DFT results

| compound | case | theory | remark | upper-limit estimate of log10(k∞ / s⁻¹) at T = 200 °C | upper-limit estimate of log10(k∞ / s⁻¹) at T = 300 °C | upper-limit estimate of log10(k∞ / s⁻¹) at T = 400 °C |
|---|---|---|---|---|---|---|
| the gas-phase reaction Si(NCO)(NMe2)3 → Si(NMe2)3 + NCO | - | a collision-limit estimate on ωB97M-V//PBE0-D3(BJ) | not checked against measurements | -40.0 | -29.6 | -22.3 |
| gas-phase reaction SiF3(dmae) → SiF3 + dmae | dmae: 2-dimethylaminoethoxo | a collision-limit estimate on CCSD(T)//PBE0-D3(BJ) | not checked against measurements | -40.4 | -29.7 | -22.2 |
| gas-phase reaction AlMe2(NMe2) → AlMe(NMe2) + Me | - | a collision-limit estimate on ωB97M-V//PBE0-D3(BJ) | not checked against measurements | -21.8 | -14.8 | -9.9 |
| the gas-phase reaction BH3(SMe2) → BH3 + Me2S | - | a collision-limit estimate on ωB97M-V//PBE0-D3(BJ) | not checked against measurements | 5.6 | 7.7 | 9.1 |
| the gas-phase reaction In(NH2)(NMe2)2 → In(NMe2)2 + NH2 | - | a collision-limit estimate on PBE0-D3(BJ) | not checked against measurements | -12.7 | -7.4 | -3.7 |
| gas-phase reaction ZnCl(SH) → ZnCl + SH | - | a collision-limit estimate on CCSD(T)//PBE0-D3(BJ) | not checked against measurements | -22.0 | -15.2 | -10.4 |
| the gas-phase reaction WCl(OH)5 → WCl(OH)4 + OH | - | a collision-limit estimate on CCSD(T)//PBE0-D3(BJ) | not checked against measurements | -16.0 | -10.0 | -5.9 |
| gas-phase reaction MgCl(OEt) → MgCl + OEt | - | a collision-limit estimate on CCSD(T)//PBE0-D3(BJ) | not checked against measurements | -25.9 | -18.2 | -12.7 |